| crystal | space group | case | functional | remark | defect formation enthalpy ΔH$_{f}$ [eV] |
|---|---|---|---|---|---|
| CaCO$_{3}$-IIIb | - | neutral O vacancy (V$_\text{O}$) (site 4 of 6), 40-atom host supercell, chemical potentials taken from the elemental phases | DFT-LDA | doubtful: it includes the strain energy of another functional's geometry | 5.41 |
| MgZn$_{3}$S$_{2}$Se$_{2}$ | P3m1 | neutral Se-on-S antisite defect (Se$_\text{S}$) (site 2 of 4), 64-atom host supercell, chemical potentials taken from the elemental phases | SOGGA | doubtful: it includes the strain energy of another functional's geometry | 0.19 |
| Y$_{3}$Sc$_{5}$N$_{8}$ | P2/m | neutral N vacancy (V$_\text{N}$) (site 4 of 4), 32-atom host supercell, chemical potentials taken from the elemental phases | r2SCAN meta-GGA | - | 3.83 |
| Hf$_{3}$MoC$_{2}$Si$_{2}$ | P3m1 | neutral C vacancy (V$_\text{C}$) (next to 6 Hf), 32-atom host supercell, chemical potentials taken from the elemental phases | GGA-PBEsol | - | 3.12 |
| In2Ga4AlAs7 | R3m | neutral In-on-Al antisite, 56-atom cell, from the pure elements | r2SCAN meta-GGA | - | 0.52 |
| TaMo$_{2}$N$_{3}$ | P-31m | neutral Mo vacancy (V$_\text{Mo}$) (site 1 of 3), 36-atom host supercell, chemical potentials taken from the elemental phases | TM | doubtful: it includes the strain energy of another functional's geometry | 1.00 |
| Pb4SSeTe2 | P2/m | neutral Pb vacancy (next to 1 S, 2 Se and 3 Te), 32-atom cell, from the pure elements | r2SCAN meta-GGA | - | 2.49 |
| MgCdZn2O4 | I-42m | neutral Mg-on-Zn antisite, 32-atom cell, from the pure elements | SCAN | doubtful: it includes the strain energy of another functional's geometry | -2.61 |
| LaHfP$_{2}$ | R-3m | neutral P interstitial (P$_\text{i}$), 28-atom host supercell, chemical potentials taken from the elemental phases | r2SCAN meta-GGA | - | 2.97 |
| TiNb$_{2}$WAl$_{12}$ | Cmm2 | neutral Nb-on-Al antisite defect (Nb$_\text{Al}$) (next to 8 Al, 1 Nb, 1 Ti and 2 W), 48-atom host supercell, chemical potentials taken from the elemental phases | r2SCAN meta-GGA | - | 1.00 |
| Ru3CuAl4 | P4/mmm | neutral Ru vacancy (site 3 of 3), 32-atom cell, from the pure elements | MACE-MPA-0 (machine-learned potential) | - | 1.19 |
| TeSe$_{2}$ | C2 | neutral Te vacancy (V$_\text{Te}$), Te-rich case, periodic cell with 24 atoms | rVV10 | - | 1.34 |
| ordered Rb$_{0.2}$Na$_{0.8}$I | C2/m | neutral Na interstitial (Na$_\text{i}$), 30-atom host supercell, chemical potentials taken from the elemental phases | r2SCAN+rVV10 | doubtful: it includes the strain energy of another functional's geometry | 1.99 |
| Co$_{3}$Ni | P6$_{3}$/mmc | neutral Co vacancy (V$_\text{Co}$), Co-rich case, periodic cell with 24 atoms | GGA-PBEsol | - | 2.15 |
| TaFe$_{4}$In | F-43m | neutral In vacancy (V$_\text{In}$), 24-atom host supercell, chemical potentials taken from the elemental phases | SevenNet-l3i5 (machine-learned potential) | - | 1.78 |
| NiCu$_{2}$Al$_{4}$ | I4/mmm | neutral Al-on-Ni antisite defect (Al$_\text{Ni}$), 28-atom host supercell, chemical potentials taken from the elemental phases | HSE06 hybrid DFT | doubtful: it includes the strain energy of another functional's geometry | 2.69 |
| MgLaPt | P31m | neutral N in an interstitial position (N$_\text{i}$), 27-atom host supercell, chemical potentials taken from the elemental phases | r2SCAN meta-GGA | - | -1.25 |
| Zr$_{5}$C$_{3}$Sn$_{2}$ | P-1 | neutral Zr vacancy (V$_\text{Zr}$) (site 2 of 3), 30-atom host supercell, chemical potentials taken from the elemental phases | MACE-MPA-0 (machine-learned potential) | - | 4.05 |
| Cu$_{2}$GaAlO$_{4}$ | Pmma | neutral Ga-on-Cu antisite defect (Ga$_\text{Cu}$) (site 2 of 2), 32-atom host supercell, chemical potentials taken from the elemental phases | r2SCAN meta-GGA | - | 0.51 |
| Pt$_{4}$Pd$_{3}$Ni | C2/m | neutral Ni-on-Pd antisite defect (Ni$_\text{Pd}$) (next to 2 Ni, 2 Pd and 8 Pt), 32-atom host supercell, chemical potentials taken from the elemental phases | SOGGA | doubtful: it includes the strain energy of another functional's geometry | 0.18 |
| Ga$_{8}$N$_{7}$P | Cm | neutral N vacancy (V$_\text{N}$) (site 2 of 5), 32-atom host supercell, chemical potentials taken from the elemental phases | GGA-PBEsol | - | 2.65 |
| ordered Ga$_{0.25}$Al$_{0.75}$As | P3m1 | neutral Al vacancy (V$_\text{Al}$) (site 5 of 6), 64-atom host supercell, chemical potentials taken from the elemental phases | PET-OMat-S (machine-learned potential) | - | 3.62 |
| TiAgAl2 | P4mm | neutral Al vacancy (next to 8 Al and 4 Ti), 32-atom cell, from the pure elements | r2SCAN meta-GGA | - | 1.70 |
| Hf$_{3}$Co$_{4}$Si$_{4}$ | Immm | neutral Si-on-Co antisite defect (Si$_\text{Co}$), 33-atom host supercell, chemical potentials taken from the elemental phases | MACE-MPA-0 (machine-learned potential) | - | 0.85 |